PET-OMat-S (machine-learned potential) predicts that monoclinic ZnMg4Se2Te3 in No. 12 has a cell volume per atom of 24.7 Å³ per atom.
HSE06+D3 gives orthorhombic SiCl3At in No. 31 (constrained to the SiBr3At lattice) (remark: doubtful) a hole effective mass m_h* harmonically averaged over directions of 4.921 m_0.
BEEF-vdW gives orthorhombic K4AuI2Cl in No. 74 (remark: doubtful: it includes the strain energy of another functional's geometry) an energy relative to the ordered P-1 structure of -4.659 meV per atom.
LDA+U gives KRbU2O6 in Fm-3m (+3% uniaxial strain along [111], other dimensions held) a calculated band gap of 2.82 eV.